Computed values

VZnAgO4 (space group I-4) by PET-OMat-S (machine-learned potential) => cell volume per atom 16.0 Å3/atom
Cd2SiGePAs3 (space group P1) by vdW-DF-C09 => cell volume per atom 23.9 Å3/atom